PBEsol ΔSCF on r²SCAN geometries run on α-Al2O3 (space group R-3c), Ga on Al's site next to Zr on Al's site, charge +1, atom: Zr with 6 O at 1.99 to 2.14 Å, part of the defect (remark: such values missed their lab check, which had only other elements) finished: Zr 3d core-level binding energy shift relative to substitutional Zr on the Al site in charge state +1 = -0.04 eV
HSE06 ΔSCF on r²SCAN geometries run on HfZrO4 (space group Pc), F on O's site next to La on Hf's site, polar orthorhombic phase, Hf and Zr in alternate (001) planes, charge -2, on the O site with 2 Zr at 2.04 to 2.16 Å and 1 Hf at 2.13 Å, atom: Zr with 6 O at 2.10 to 2.54 Å and 1 F at 2.17 Å, 2.2 Å from the defect (remark: such values missed their lab check, which had only other elements) finished: Zr 3d XPS chemical shift relative to the defect-free host = -2.30 eV
r²SCAN ΔSCF on HSE06 geometries run on orthorhombic-phase (100) Hf0.5Zr0.5O2 on top of a-SiO2, Zr atom (bonded to 6 O at 1.97 to 2.23 Å; 2.4 Å from the defect's centre; 3.8 Å into the orthorhombic Hf0.5Zr0.5O2 from the interface) at an O vacancy (charge +2; 5.9 Å into the orthorhombic Hf0.5Zr0.5O2 from the interface) in a stack (remark: atoms' shifts narrowly missed their lab check; one small model of the interface; the alloy is an ordered stand-in) finished: defect-induced shift in the Zr 3d binding energy of the same atom = 0.21 eV
PBEsol ΔSCF on HSE06 geometries run on a-ZrO2/a-Al2O3 stack, Zr atom (bonded to 6 O at 1.98 to 2.79 Å; 2.3 Å from the defect's centre; 1.7 Å into the amorphous ZrO2 from the interface) at an O vacancy (charge +2; 1.8 Å into the amorphous ZrO2 from the interface) in a stack (remark: atoms' shifts narrowly missed their lab check; one small model of the interface; includes a wider rearrangement of the stack) finished: ΔE_B(Zr 3d) referenced to the average line position inside the a-ZrO2 layer without the defect = 0.61 eV, ΔE_init(Zr 3d) relative to the mean binding energy inside defect-free a-ZrO2 = 0.52 eV, screening contribution to the Zr 3d binding-energy shift with respect to the average inside the a-ZrO2 without the defect = 0.09 eV
PBEsol ΔSCF on r²SCAN geometries run on beta-Ga2O3 (space group C2/m), (V_Ga + Zr_Ga) complex, charge -2, on the Ga site with 4 O at 1.84 to 1.87 Å, atom: Zr with 6 O at 2.05 to 2.09 Å, part of the defect (remark: such values missed their lab check, which had only other elements) finished: Zr 3d core-level binding energy shift relative to substitutional Zr on the Ga site in charge state +1 = -1.67 eV
HSE06 ΔSCF on r²SCAN geometries run on baddeleyite (ZrO2), (V_O + Cl_O) complex, charge +1, on the O site with 3 Zr at 2.05 to 2.16 Å, atom: Zr with 5 O at 2.06 to 2.24 Å and 1 Cl at 2.53 Å, 2.1 Å from the defect (remark: such values missed their lab check, which had only other elements) finished: Zr 3d XPS chemical shift relative to the defect-free host = -0.79 eV
PBEsol ΔSCF on r²SCAN geometries run on cubic Y2O3 (space group Ia-3), (Zr_Y + Al_Y) complex, charge +1, on the Y site with 6 O at 2.28 Å and the Y site with 6 O at 2.25 to 2.33 Å, atom: Zr with 6 O at 2.02 to 2.21 Å, part of the defect (remark: such values missed their lab check, which had only other elements) finished: Zr 3d core-level binding energy shift relative to substitutional Zr on the Y site in charge state +1 = -0.42 eV
r²SCAN ΔSCF run on AlN, (Zr_Al + Ga_Al) complex, charge +1, atom: Zr with 5 N at 2.04 to 2.90 Å, part of the defect (remark: such values missed their lab check, which had only other elements) finished: Zr 3d core-level binding energy shift relative to substitutional Zr on the Al site in charge state +1 = -0.05 eV, initial-state component of the Zr 3d XPS chemical shift, referenced to zirconium substituting for aluminum in the +1 charge state = -0.04 eV, final-state screening term in ΔE_B(Zr 3d) relative to Zr_Al(q = +1) = -0.01 eV